First-principles data

Ti4MoN5 [C2/m, No. 12], neutral Ti-site vacancy (V_Ti) (site 2 of 2), 30-atom supercell, elemental reference states by DFT (LDA) (remark: doubtful: it includes the strain energy of another functional's geometry) -> defect formation energy 3.68 eV
B2 ZrRu [Pm-3m], neutral Ru-on-Zr antisite, 32-atom cell, Zr-rich by DFT-PBE -> defect formation energy 4.01 eV
LiAlO2 [P41212], neutral Al vacancy, 32-atom cell, from the pure elements by DFT-r2SCAN -> defect formation energy 13.51 eV
AsP, neutral As antisite on the P site (As_P) (site 3 of 3) in a sheet, 36-atom cell, P-rich growth conditions by DFT (LDA) -> defect formation energy -0.28 eV
TeSe [P2, No. 3], neutral Se antisite on the Te site (Se_Te) (next to 1 Se and 1 Te), 24-atom cell, Se-rich growth conditions by r²SCAN+D4 (remark: doubtful: it includes the strain energy of another functional's geometry) -> defect formation energy -0.03 eV
Pb3Se2Te [Immm, No. 71], neutral Pb-site vacancy (V_Pb) (site 2 of 2), 30-atom supercell, elemental reference states by DFT-PBEsol (remark: doubtful) -> defect formation energy 1.73 eV
Ge2Si [I-4m2, No. 119], neutral Ge-site vacancy (V_Ge) (next to 4 Si), 30-atom cell, Si-rich growth conditions by DFT-PBE -> defect formation energy 3.49 eV
HfPdSi [Pnma, No. 62], neutral Pd antisite on the Hf site (Pd_Hf), 24-atom supercell, elemental reference states by DFT-PBE -> defect formation energy 1.93 eV